Computed values

When the recoil ejection of HfF from the surface of m-HfO2(-111) bearing 2.3 nm⁻² terminal and 2.3 nm⁻² bridging OH, then with F substituted for OH at 3.1 nm⁻² (outward normal recoil of the whole HfF group, 5 Hf-O and 1 Hf-F bonds to the surface, Hf 1.85 Å below the highest atom, 1.31 nm² cell at 0 K) is calculated with r2SCAN molecular dynamics (remark: not checked against measurements), the outward kinetic energy left to the HfF2O once it has escaped (estimated after a recoil of 24.96 eV) is 4.14 eV and the outward kinetic energy left to the HfF2O once it has escaped (estimated after a recoil of 29.09 eV) is 8.52 eV.